Crystal, Symmetry, Theory, Result
Yb2DyPrS6, "P2_1/m, monoclinic", r2SCAN+rVV10, DOS(E_F) (with SOC) 0.53 per eV per atom
Sm-type holmium, -, r²SCAN, average volume of holmium atoms by Bader partitioning 31.3 Å³